Calculated properties

PET-OMat-S (machine-learned potential) run on Sc5Te3 [P-31m], indium atom occupying a scandium lattice site (5-fold site), 1/30 substitution finished: substitution energy E_sub = 0.96 eV
r²SCAN+rVV10 run on Sc4InAlN6 [P3m1], O substituting for N (site 1 of 6), 1 in 24 finished: substitution energy E_sub = -2.80 eV